{"compound": "V_O–N pair near the monoclinic HfO₂(001)/amorphous SiO₂ heterointerface", "system": "2.5 Å into the monoclinic HfO2 from interface 1", "method": "HISS", "remark": "one site in one model; shallow levels aren't counted; includes a wider rearrangement of the stack; a more oxidized form may be more stable", "lowest-formation-energy charge state at the VBM of monoclinic HfO₂ [e]": 5, "q_stable (EF at CBM of m-HfO₂) [e]": -1}